We ran PBE on cubic antiperovskite Mn3ZnC (ferromagnetic configuration) and found that its net spin moment is 1.40 Bohr magnetons per atom. When Mn3ZnC (perovskite, Pm-3m) is measured, the saturation moment per atom is 0.6 μB. We ran LDA on Bi2SbS3 [P-3m1, No. 164] (at 1 gigapascals) (remark: doubtful) and found that its D(EF) is 0.511 states/eV per atom. When InGa3AlAs5 [Imm2, No. 44] (Imm2 ordering, 20% unlike pairs) is calculated with GFN1-xTB (tight binding), the E − E(Imm2 order, 40% unlike pairs) is -20.40 meV/atom. We ran r²SCAN on TaMo [Pm-3m] (remark: without LO-TO splitting) and found that its maximum zone-center phonon frequency (no LO-TO splitting) is 227 1/cm. When Co4C2AsCl [P-6m2, No. 187] is calculated with PBEsol, the near-Fermi-level density of states (DOS, window half-width ≈ 0.2 eV) is 0.482 states/eV per atom. We ran PBE on MgCdC12 [P6/mmm, No. 191] (at 5 gigapascals) (remark: doubtful) and found that its near-Fermi-level density of states (DOS, window half-width ≈ 0.4 eV) is 0.144 states/eV per atom. When Cd3SeTe2 [I-4m2, No. 119] (under biaxial strain of +0.8% in the (001) plane) is calculated with PBE0@PBE (remark: doubtful: the k-mesh, or the interpolation on it, may be too coarse), the calculated E_gap is 1.94 eV. We ran PBE on Ti2AlC MAX phase (at 6 gigapascals) and found that its length of lattice vector a is 3.027 Å, its unit-cell edge length c is 13.54 Å, its density ρ is 4.163 g/cm^3, its average nearest-neighbor distance is 2.277 Å, its minimum distance from Al to its nearest neighbors is 2.841 Å and its longest center-to-vertex distance in the Al coordination polyhedron is 3.027 Å. Experiment gives Ti2AlC (211 MAX phase, P63/mmc) at ambient pressure a density of 4.1 g/cm³. Experiment gives Ti2AlC (H phase, Cr2AlC type, P63/mmc) at ambient pressure a = 3.06, c = 13.62 Å. We ran PBEsol on HgSnN2 [R3m, No. 160] and found that its near-Fermi-level density of states (DOS, window half-width ≈ 0.2 eV) is 0.244 states/eV per atom and its ⟨vF⟩ is 1.956 10⁵ m/s. We ran r²SCAN on Ni3Sb [P6_3/mmc, No. 194] (under biaxial strain of +1.5% in the (0001) plane) and found that its lowest Γ-point phonon frequency excluding acoustic modes (imaginary reported as negative) is 91.90 1/cm. We ran r²SCAN on KLiSbNbO6 [R3, No. 146] and found that its E_form is -2.22 eV atom⁻¹. We ran PBE on FeNi3B4 [Cm] (remark: doubtful: it includes the strain energy of another functional's geometry) and found that its E_form is -0.26 eV atom⁻¹. When SiGe [Imm2, No. 44] is calculated with RPBE (remark: doubtful: it includes the strain energy of another functional's geometry), the E_form is 0.04 eV atom⁻¹. When Ni5Zn2Al3 [P4/mmm] is calculated with PET-OMat-S (machine-learned potential), the lowest Γ-point phonon frequency excluding acoustic modes (imaginary reported as negative) is 87.14 1/cm. When δ′-LiAl3 [Pm-3m, No. 221] is calculated with WC, the near-Fermi-level density of states (DOS, window half-width ≈ 0.2 eV) is 0.315 states/eV per atom and the ⟨vF⟩ is 11.74 10⁵ m/s. When ZrTi2N3 [P-3m1, No. 164] is calculated with PW91, the near-Fermi-level density of states (DOS, window half-width ≈ 0.2 eV) is 0.361 states/eV per atom. When Ir2ZnSi2 [P-3m1, No. 164] is calculated with PBE, the E_form is -0.41 eV atom⁻¹. When Sr2TiRuO6 [P4/mbm] is calculated with PBE, the cell volume per atom is 12.3 Å³ per atom. When Hf3N2 [R3m, No. 160] is calculated with PBE, the cell volume per atom is 14.0 Å³ per atom. We ran PBE on diamond cubic Sn and found that its average nearest-neighbor distance is 2.881 Å, its length of lattice vector a is 6.653 Å and its average distance from the Sn site to its 4 nearest neighbors is 2.881 Å. When it is measured, a = 6.49 Å (grey, 293 K). We ran r²SCAN on LaBi2FeO6 [R3] (at 15 GPa) and found that its maximum spin magnetic moment on a single atom is 4.054 μ_B. When Na3OCl [Pm-3m] (-2% biaxial strain in the (001) plane) is calculated with LDA (remark: doubtful), the lowest Γ-point phonon frequency excluding acoustic modes (imaginary reported as negative) is 66.54 1/cm. When GeBiSb3Te7 [P3m1] (-0.75% biaxial strain in the (0001) plane) is calculated with PBE0@PBE (remark: doubtful: the step to a band edge, which was taken from another method's bands, may not hold here), the calculated Eg (direct) is 1.207 eV. We ran r²SCAN on HfTa2WC4 [R3m, No. 160] and found that its length of lattice vector a is 3.162 Å, its unit-cell edge length c is 62.11 Å, its density ρ is 14.30 g/cm^3, its average nearest-neighbor distance is 2.225 Å, its minimum distance from C to its nearest neighbors is 2.196 Å and its longest center-to-vertex distance in the C coordination polyhedron is 2.282 Å.